Computed values

DFT (r2SCAN) predicts that the Ta_Al substitutional defect at the (101) symmetric [010]-tilt grain boundary in θ-CuAl2 (substituting on the most compressed Al site, one solute atom per 0.92 nm²) (remark: not checked against measurements; a lower structure of the clean boundary exists) has an energy change on moving the solute from a substitutional site in bulk CuAl2 to the segregation site of 0.67 eV.